Simulation summary

At the r²SCAN molecular dynamics level, the recoil ejection of Si(NH2) from the surface of amorphous Si2N2O with 1.7 NH2, 3.4 OH and 3.4 NH per nm² (kick along the outward normal to the group Si(NH2) as a whole, which has 2 Si-O and 1 Si-N bonds to the surface and whose Si lies 2.33 Å below the highest atom, 1.18 nm² cell at 0 K, one trajectory after a recoil of 21.56 eV) (remark: a learned potential made the glass) shows a backward pull on the Si(NH2) unit 5.59 fs into the trajectory of 10.32 eV/Å, a backward pull on the Si(NH2) unit 11.47 fs into the trajectory of 12.07 eV/Å, a backward pull on the Si(NH2) unit 19.14 fs into the trajectory of 6.12 eV/Å, a backward pull on the Si(NH2) unit 29.23 fs into the trajectory of 3.34 eV/Å, a backward pull on the Si(NH2) unit 39.73 fs into the trajectory of 2.19 eV/Å and a backward pull on the Si(NH2) unit 51.73 fs into the trajectory of 1.59 eV/Å.